DFT results

| Formula | System | Functional | Remark | Result |
|---|---|---|---|---|
| V_N–2F complex near the Si₂N₂O/Si(001) interface | d_int = 0.2 Å (in Si, from interface #1) | r²SCAN | one site in one model; not checked against measurements | passivation energy gain relative to 2 free F atoms (positive = bound), for charge -1 both with and without the added atoms 9.74 eV; binding energy w.r.t. 2 gas-phase F atoms (positive when bound), mid-gap Fermi level of Si 10.88 eV; energy released on binding 2 free F atoms, E_F = E_CBM of Si 10.27 eV |
| As vacancy carrying 2 added F near the interface of an Al₂O₃ layer on As-terminated GaAs(001) | 0.7 Å into the GaAs from its upper (001) interface with Al₂O₃, arsenic-terminated (interface 1) | r²SCAN | one site in one model; includes a wider rearrangement of the stack; the defect moves or rebonds away from this site; not checked against measurements | passivation energy gain relative to 2 free F atoms (positive = bound), for charge -1 both with and without the added atoms 11.80 eV; energy gained on binding 2 isolated fluorine atoms, Fermi level at mid-gap of GaAs 12.30 eV; dissociation energy into 2 free F atoms, Fermi level at the CBM of GaAs 11.80 eV |